We ran r2SCAN+rVV10 on the band of the bend of NH bonded to two Si (2 modes per cell) at the reacting site before the step N-H* + SiH2I2 → N-SiH2I* + HI on β-Si3N4(0001) with surface densities of 6.0 nm⁻² for NH2 and 6.0 nm⁻² for NH (supercell cross-section 1.5 nm²) (remark: such values missed their lab check in r2SCAN+rVV10) and found that its harmonic wavenumber of the band's lowest mode is 1206 cm-1, its harmonic wavenumber of the band's highest mode is 1220 cm-1, its harmonic wavenumber (as seen by a field normal to the surface) is 1220 cm-1 and its harmonic wavenumber (as seen by a field parallel to the surface) is 1210 cm-1. When the band of the umbrella of CH3 bonded to N (2 modes per cell) at the reacting site after the step O-H* + O-Hf(C5H5)(NMe2)2* → (O)2Hf(C5H5)(NMe2)* + HNMe2 (earlier: HfCp(NMe2)3 binds at O-H and loses NMe2 as HNMe2) on amorphous SiO2 with 4.1 OH per nm² (1.5 nm² cell) is calculated with r2SCAN+rVV10 (remark: such values missed their lab check in r2SCAN+rVV10; one small patch, and a learned potential made the glass; the product may have lower forms), the harmonic wavenumber of the band's lowest mode is 1432 cm-1 and the harmonic wavenumber of the band's highest mode is 1455 cm-1. We ran r2SCAN+rVV10 on the band of the bend of SiH bonded to Ge and two Si (2 modes per cell) at the reacting site after the step H* + H* → H2(g) (at two bonded surface atoms (Ge-H and Ge-H)) on H-covered Si(110) surface (supercell cross-section 1.3 nm²) (remark: the product may have lower forms) and found that its harmonic wavenumber of the band's lowest mode is 609 cm-1 and its harmonic wavenumber of the band's highest mode is 640 cm-1. When the band of the rock of CH3 bonded to Si (mixed with the antisymmetric Si-C stretch of CH3 bonded to Si; the 2nd highest in wavenumber of 3 such; 2 modes per cell) at the reacting site after the step O-H* + SiMe3(NMe2) → O-SiMe3* + HNMe2 on hydroxylated (-111)-oriented monoclinic HfO2 surface with 2.3 × 10¹⁴ terminal and 2.3 × 10¹⁴ bridging OH per cm² (supercell cross-section 1.3 nm²) is calculated with r2SCAN+rVV10 (remark: such values missed their lab check in r2SCAN+rVV10; the product may have lower forms), the harmonic wavenumber of the band's lowest mode is 745 cm-1 and the harmonic wavenumber of the band's highest mode is 754 cm-1. We ran r2SCAN+rVV10 on the band of the antisymmetric C-H stretch of CH3 bonded to Si (the higher in wavenumber of 2 such; 3 modes per cell) at the reacting site after the step SiMe3(NMe2) → SiMe3* + NMe2* on clean (0001) face of α-phase Al2O3 (supercell cross-section 1.4 nm²) (remark: such values missed their lab check in r2SCAN+rVV10; the product may have lower forms) and found that its harmonic wavenumber of the band's lowest mode is 3144 cm-1 and its harmonic wavenumber of the band's highest mode is 3157 cm-1. We ran r2SCAN+rVV10 on the band of the scissor of NH2 bonded to Al (2 modes per cell) at the reacting site before the step N-H* + SiMe3(NMe2) → N-SiMe3* + HNMe2 on AlN(10-10), with one NH2 on each top Al and one H on each top N (0.9 nm² cell) and found that its harmonic wavenumber of the band's lowest mode is 1564 cm-1 and its harmonic wavenumber of the band's highest mode is 1581 cm-1. We ran r2SCAN+rVV10 on the band of the rock of CH3 bonded to C (mixed with the rock of CH3 bonded to N; the highest in wavenumber of 3 such; 4 modes per cell) at the reacting site after the step O-H* + Hf(NEtMe)4 → O-Hf(NEtMe)3* + HNEtMe on dimerized Ge(100)-(2×1) slab with one Ge–OH and one Ge–H bond per dimer (all Ge–OH on the same side of the row) (supercell cross-section 1.3 nm²) (remark: the product may have lower forms) and found that its harmonic wavenumber of the band's lowest mode is 1073 cm-1 and its harmonic wavenumber of the band's highest mode is 1095 cm-1.